First-principles data

crystal; space group; case; functional; theoretical smallest valence-to-conduction band gap at the same k-point [eV]
Li2RaGeSe4; I-42m; -1.6% biaxial strain in the (001) plane; LMBJ; 2.366
As2SSe2; R-3m; -3% biaxial strain in the (0001) plane; LDA; 0.393
half-Heusler titanium cobalt antimonide; -; uniaxial [110] strain of -3%, laterally clamped; sX-LDA; 1.877
LiMgP; R-3m; -; SCAN+rVV10; 2.476